First-principles data

Compound; Symmetry; Case; Theory; Remark; Result
ordered In0.25Al0.75P; P-43m; Sr incorporated on the In sublattice, atomically ordered alloy; DD-RSH-CAM; -; "distance between Sr and its nearest neighbor P in the +3 charge state 2.93 Å; Sr off-site displacement, q = +3 0.87 Å; distance between Sr and its nearest neighbor P in the +2 charge state 2.88 Å; Sr off-site displacement, q = +2 0.78 Å; distance between Sr and its nearest neighbor P in the 0 charge state 2.79 Å; Sr off-site displacement, q = 0 0.37 Å"
(101) facet of SiO2 in the α-cristobalite phase capped with 4.9 F per nm²; -; "surface Si atom (bonded to F and 3 O, and to N of the adsorbate; 1.2 Å below the adsorbate-free surface's top heavy atom) beside intact adsorbed Sn(NMe2)4, adsorbed at a surface density of 0.61 × 10¹⁴ per cm²"; HSE06 ΔSCF on r2SCAN+rVV10 geometries; its lab check passed, but had no case like this; "Si 2p3/2 BE (vs. E_vac of the adsorbate-free surface, one-point calibration to experiment) 109.47 eV; Si 2p3/2 CLS relative to the substrate component -0.37 eV"
amorphous In-Ga oxide (In:Ga = 1:5); -; "Ga atom (bonded to 4 O; 2.99 Å from the defect) at an O vacancy holding one H (charge +1; as H on metal; the missing O was bonded to 4 Ga; nearest metals Ga at 1.9 Å, Ga at 2.1 Å, Ga at 2.5 Å, Ga at 2.7 Å and Ga at 3.0 Å)"; LAK on r2SCAN geometries; "such values missed their lab check; a learned potential made the glass; the structure isn't a minimum in HSE06; includes a lasting rearrangement of the glass"; ⁷¹Ga C_Q 19.4 MHz
Ru; P63/mmc; decohesion at a (0001) layer of vanadium atoms substituting for ruthenium, 3.95 V atoms/nm² (1 per 4 primitive surface cells), charge-neutral supercell, cleaved between atomic layers 2.13 Å apart, V on the relaxed cleavage surface; r2SCAN meta-GGA; r2SCAN probably overstates the clean faces' magnetism; workfunction (of the face with V) 4.8 eV